Computed values

C₁₃H₁₀N₄O (P-1) by r²SCAN+rVV10 => principal component of the electric field gradient at the oxygen site -14.0 ×10²¹ V/m², O quadrupolar asymmetry parameter η_Q 0.41, unsigned quadrupole coupling constant (QCC) of O 8.68 MHz, highest-frequency O NQR line 2.53 MHz
Ba₆AsP₂S (P2₁/c) by r²SCAN+rVV10 => principal component of the electric field gradient at the arsenic site 5.52 ×10²¹ V/m², As quadrupolar asymmetry parameter η_Q 0.62, unsigned quadrupole coupling constant (QCC) of As 41.5 MHz, highest-frequency As NQR line 22.0 MHz, principal component of the electric field gradient at the phosphorus site 1.93 ×10²¹ V/m², P quadrupolar asymmetry parameter η_Q 0.88
LaCo₂Sb₂ (P4/nmm) by DFT (r2SCAN) => principal component of the electric field gradient at the lanthanum site 0.92 ×10²¹ V/m², La quadrupolar asymmetry parameter η_Q 0.00, unsigned quadrupole coupling constant (QCC) of La 4.58 MHz, highest-frequency La NQR line 0.980 MHz
Ba₃Zn₂In₃ (C2/m) by DFT (r2SCAN) => principal component of the electric field gradient at the zinc site 6.37 ×10²¹ V/m², Zn quadrupolar asymmetry parameter η_Q 0.50, unsigned quadrupole coupling constant (QCC) of Zn 18.8 MHz, highest-frequency Zn NQR line 5.40 MHz
Nb2CrCo3 (R-3m) by DFT (r2SCAN) => principal component of the electric field gradient at the niobium site -1.56 ×10²¹ V/m², Nb quadrupolar asymmetry parameter η_Q 0.06, unsigned quadrupole coupling constant (QCC) of Nb 12.1 MHz, highest-frequency Nb NQR line 2.02 MHz, principal component of the electric field gradient at the chromium site -1.72 ×10²¹ V/m², Cr quadrupolar asymmetry parameter η_Q 0.62
Na₃Sc₃ZrS₈ (R-3m) by DFT (r2SCAN) => principal component of the electric field gradient at the sodium site -0.31 ×10²¹ V/m², Na quadrupolar asymmetry parameter η_Q 0.41, unsigned quadrupole coupling constant (QCC) of Na 0.783 MHz, highest-frequency Na NQR line 0.402 MHz, principal component of the electric field gradient at the scandium site -0.138 ×10²¹ V/m², Sc quadrupolar asymmetry parameter η_Q 0.56
Sc2InSn2 (P4/mbm) by DFT (r2SCAN) => principal component of the electric field gradient at the scandium site 2.62 ×10²¹ V/m², Sc quadrupolar asymmetry parameter η_Q 0.18, unsigned quadrupole coupling constant (QCC) of Sc 13.9 MHz, highest-frequency Sc NQR line 2.97 MHz, principal component of the electric field gradient at the indium site -3.25 ×10²¹ V/m², In quadrupolar asymmetry parameter η_Q 0.00
LiCuZrSeS2 (Cmcm) by DFT (r2SCAN) => principal component of the electric field gradient at the lithium site -0.035 ×10²¹ V/m², Li quadrupolar asymmetry parameter η_Q 0.10, unsigned quadrupole coupling constant (QCC) of Li 0.034 MHz, highest-frequency Li NQR line 0.017 MHz, principal component of the electric field gradient at the copper site 1.06 ×10²¹ V/m², Cu quadrupolar asymmetry parameter η_Q 0.46
HfZrTiNb (P4mm) by DFT (r2SCAN) => principal component of the electric field gradient at the hafnium site -3.10 ×10²¹ V/m², Hf quadrupolar asymmetry parameter η_Q 0.00, unsigned quadrupole coupling constant (QCC) of Hf 253 MHz, highest-frequency Hf NQR line 54.2 MHz, principal component of the electric field gradient at the zirconium site -5.16 ×10²¹ V/m², Zr quadrupolar asymmetry parameter η_Q 0.00
Ti₃Al₂O (P4₁32) by DFT (r2SCAN) => principal component of the electric field gradient at the titanium site -3.92 ×10²¹ V/m², Ti quadrupolar asymmetry parameter η_Q 0.86, unsigned quadrupole coupling constant (QCC) of Ti 23.4 MHz, highest-frequency Ti NQR line 4.62 MHz, principal component of the electric field gradient at the aluminum site -1.31 ×10²¹ V/m², Al quadrupolar asymmetry parameter η_Q 0.00
Tl₃TiBr₇ (Cm) by r²SCAN+rVV10 => principal component of the electric field gradient at the titanium site 0.078 ×10²¹ V/m², Ti quadrupolar asymmetry parameter η_Q 0.73, unsigned quadrupole coupling constant (QCC) of Ti 0.465 MHz, highest-frequency Ti NQR line 0.094 MHz
BaSrNi₂P₂ (P-3m1) by DFT (r2SCAN) => principal component of the electric field gradient at the barium site -18.5 ×10²¹ V/m², Ba quadrupolar asymmetry parameter η_Q 0.00, unsigned quadrupole coupling constant (QCC) of Ba 106 MHz, highest-frequency Ba NQR line 52.9 MHz, principal component of the electric field gradient at the strontium site -5.11 ×10²¹ V/m², Sr quadrupolar asymmetry parameter η_Q 0.00
Rb2LiPbCl5 (Cmc21) by r²SCAN+rVV10 => principal component of the electric field gradient at the lithium site 0.112 ×10²¹ V/m², Li quadrupolar asymmetry parameter η_Q 0.17, unsigned quadrupole coupling constant (QCC) of Li 0.108 MHz, highest-frequency Li NQR line 0.054 MHz, principal component of the electric field gradient at the lead site -13.8 ×10²¹ V/m², Pb quadrupolar asymmetry parameter η_Q 0.54
Yb₂CuGe₆ (C2/m) by DFT (r2SCAN) => principal component of the electric field gradient at the copper site -2.05 ×10²¹ V/m², Cu quadrupolar asymmetry parameter η_Q 0.19, unsigned quadrupole coupling constant (QCC) of Cu 10.9 MHz, highest-frequency Cu NQR line 5.49 MHz
Ti2VC3 (Immm) by DFT (r2SCAN) => principal component of the electric field gradient at the titanium site -0.61 ×10²¹ V/m², Ti quadrupolar asymmetry parameter η_Q 0.82, unsigned quadrupole coupling constant (QCC) of Ti 3.65 MHz, highest-frequency Ti NQR line 0.725 MHz, principal component of the electric field gradient at the vanadium site -1.17 ×10²¹ V/m², V quadrupolar asymmetry parameter η_Q 0.29
Sc₂MnZnC (P4/mmm) by DFT (r2SCAN) => principal component of the electric field gradient at the carbon site -0.46 ×10²¹ V/m², C quadrupolar asymmetry parameter η_Q 0.00
RbInZrBr₆ (P-31c) by r²SCAN+rVV10 => principal component of the electric field gradient at the rubidium site 1.44 ×10²¹ V/m², Rb quadrupolar asymmetry parameter η_Q 0.00, unsigned quadrupole coupling constant (QCC) of Rb 4.65 MHz, highest-frequency Rb NQR line 2.33 MHz, principal component of the electric field gradient at the indium site 2.18 ×10²¹ V/m², In quadrupolar asymmetry parameter η_Q 0.00
Ti2Nb6Rh (C2/m) by DFT (r2SCAN) => principal component of the electric field gradient at the titanium site 1.58 ×10²¹ V/m², Ti quadrupolar asymmetry parameter η_Q 0.45, unsigned quadrupole coupling constant (QCC) of Ti 9.42 MHz, highest-frequency Ti NQR line 1.98 MHz, principal component of the electric field gradient at the rhodium site 4.82 ×10²¹ V/m², Rh quadrupolar asymmetry parameter η_Q 0.88
Ti₁₂In₃Sn (Pmmm) by DFT (r2SCAN) => principal component of the electric field gradient at the tin site -0.16 ×10²¹ V/m², Sn quadrupolar asymmetry parameter η_Q 0.83
Au₂SnS₃ (Cmc2₁) by r²SCAN+rVV10 => principal component of the electric field gradient at the tin site 6.33 ×10²¹ V/m², Sn quadrupolar asymmetry parameter η_Q 0.22
ScV₂Ru₃ (P4/mmm) by DFT (r2SCAN) => principal component of the electric field gradient at the scandium site -0.02 ×10²¹ V/m², principal component of the electric field gradient at the vanadium site -0.52 ×10²¹ V/m², V quadrupolar asymmetry parameter η_Q 0.00, unsigned quadrupole coupling constant (QCC) of V 0.657 MHz, highest-frequency V NQR line 0.141 MHz
TlCuScSe₃ (P2₁/m) by r²SCAN+rVV10 => principal component of the electric field gradient at the thallium site -3.89 ×10²¹ V/m², Tl quadrupolar asymmetry parameter η_Q 0.85, principal component of the electric field gradient at the copper site -3.84 ×10²¹ V/m², Cu quadrupolar asymmetry parameter η_Q 0.71, unsigned quadrupole coupling constant (QCC) of Cu 20.4 MHz, highest-frequency Cu NQR line 11.1 MHz
Rb₄SiTe₄ (P4₂/nmc) by r²SCAN+rVV10 => principal component of the electric field gradient at the rubidium site -2.27 ×10²¹ V/m², Rb quadrupolar asymmetry parameter η_Q 0.93, unsigned quadrupole coupling constant (QCC) of Rb 7.31 MHz, highest-frequency Rb NQR line 4.15 MHz, principal component of the electric field gradient at the silicon site 0.35 ×10²¹ V/m², Si quadrupolar asymmetry parameter η_Q 0.00
LiSrMgSn₂ (I-4m2) by DFT (r2SCAN) => principal component of the electric field gradient at the lithium site -0.08 ×10²¹ V/m², Li quadrupolar asymmetry parameter η_Q 0.00, unsigned quadrupole coupling constant (QCC) of Li 0.080 MHz, highest-frequency Li NQR line 0.040 MHz, principal component of the electric field gradient at the strontium site 2.28 ×10²¹ V/m², Sr quadrupolar asymmetry parameter η_Q 0.00